- B2Mn4O25S6 in P-3, No. 147: r2SCAN+U C15 0.2 GPa
- Ag6MgY in C2/m, No. 12: DFT-r2SCAN average Bader volume of Y 14.9 Å3, average Bader volume of Mg 6.3 Å3, average Bader volume of Ag 21.5 Å3
- HfPt4Rh in C2/m, No. 12: DFT-r2SCAN ρλ along the worst axis 14.4 ×10⁻¹⁶ Ω m²
- C2LiO2 in C2/m, No. 12: DFT-r2SCAN hole mass along the b-axis 1.0 m0, effective hole mass along a direction tilted 17° from the normal to the b–c plane 1.5 m0, hole effective mass at 17 degrees from the crystallographic c direction 9.5 m0
- Se10Ta4W in Cm, No. 8: DFT-HSE06 magnitude of the largest Ta magnetic moment within atomic spheres 0.46 μB
- RhSbSe in P2_13, No. 198: DFT-r2SCAN Se 4p PDOS per atom integrated over occupied states 4.4, DOS-weighted average of E − E_VBM over occupied Se 4p states -3.59 eV
- Cu2Mg3Rh in P-3m1, No. 164: DFT-r2SCAN C11 169 GPa, C12 63.7 GPa, C13 45.5 GPa, C33 179 GPa, C44 30.6 GPa, C14 27.0 GPa
- AgLa3Zn2 in P4/mmm, No. 123: DFT-r2SCAN rigidity modulus 22.3 GPa, elastic modulus 58.5 GPa, transverse contraction ratio 0.31, crystal density 6.75 g/cc, bulk modulus under hydrostatic loading 50.7 GPa, universal anisotropy 0.86
- Al3RhSc3Sn2 in P-62m, No. 189: DFT-r2SCAN Fermi-level density of states 0.30 per eV per atom
- CsEuS2 in R-3m, No. 166: r2SCAN+rVV10 bulk/shear modulus ratio 1.83, longitudinal sound velocity 3.80 km s⁻¹, transverse sound velocity 2.14 km s⁻¹, mean sound velocity v_m 2.38 km s⁻¹, Debye temperature T_D 227 K, minimal lattice thermal conductivity (k_min) 0.46 W m-1 K-1
- HfN6Sc2Ti3 in C2/m, No. 12: DFT-r2SCAN Sc 3d PDOS per atom integrated over occupied states 1.6, centroid of the occupied Sc 3d PDOS (E_F = 0) -4.32 eV, Hf 5d PDOS per atom integrated over occupied states 2.3, centroid of the occupied Hf 5d PDOS (E_F = 0) -4.85 eV, Ti 3d PDOS per atom integrated over occupied states 2.4, centroid of the occupied Ti 3d PDOS (E_F = 0) -3.83 eV
- Na3Pa2ZrSe6 in C2/m: DFT-r2SCAN shortest Zr–Se bond length 2.80 Å, shortest Pa–Se bond length 2.87 Å, shortest Na–Se bond length 2.95 Å
- CaIn2O8Si2 in P2_1/c, No. 14: DFT-r2SCAN In 5s PDOS per atom integrated over occupied states 0.5, DOS-weighted average of E − E_VBM over occupied In 5s states -5.00 eV, In 5p PDOS per atom integrated over occupied states 0.7, DOS-weighted average of E − E_VBM over occupied In 5p states -3.11 eV, Si 3p PDOS per atom integrated over occupied states 0.9, DOS-weighted average of E − E_VBM over occupied Si 3p states -3.48 eV
- Y3Ag in Immm: DFT-r2SCAN mean atomic volume 29 Å3/atom
- Ga2RuY2 in C2/m, No. 12: DFT-r2SCAN Y 4d contribution to N(E_F) in states per eV per Y atom 0.69, Ru 4d contribution to N(E_F) in states per eV per Ru atom 0.66, Ga 4s contribution to N(E_F) in states per eV per Ga atom 0.028, Ga 4p contribution to N(E_F) in states per eV per Ga atom 0.48
- As2SrZn2 in I4/mmm, No. 139: DFT-HSE06 computed E_g (direct) 1.17 eV, bandgap calculated with spin–orbit coupling (SOC) 0.68 eV